DFT results

HSE with exact exchange tuned to Koopmans' condition for each design run on h⁺ in SnO2 (rutile) at +0.7% and 0% strain finished: carrier self-trapping energy (Est) = 0.287 eV, hopping activation energy Ea = 0.340 eV, optical depth of the localised level = 1.70 eV, energy remaining after the hole is removed = 0.000 eV
PBEsol with a tuned U run on hole in MgO under strains of +1% and 0% finished: carrier self-trapping energy (Est) = 0.326 eV, hopping activation energy Ea = 0.403 eV, optical depth of the localised level = 1.93 eV
HSE with exact exchange tuned to Koopmans' condition for each design run on hole in corundum-structured Ga2O3 under strains of +1.2% and 0% finished: carrier self-trapping energy (Est) = 0.722 eV, hopping activation energy Ea = 0.106 eV, optical depth of the localised level = 2.31 eV, energy remaining after the hole is removed = 0.000 eV
PBEsol with a tuned U run on hole in corundum-structured In2O3 under strains of +2% and 0% finished: carrier self-trapping energy (Est) = 0.353 eV, hopping activation energy Ea = 0.324 eV, optical depth of the localised level = 1.62 eV
HSE with exact exchange tuned to Koopmans' condition for each design run on hole in corundum-structured Al2O3 under strains of −1% and −1% finished: carrier self-trapping energy (Est) = 0.692 eV, hopping activation energy Ea = 0.124 eV, optical depth of the localised level = 2.49 eV, energy remaining after the hole is removed = 0.000 eV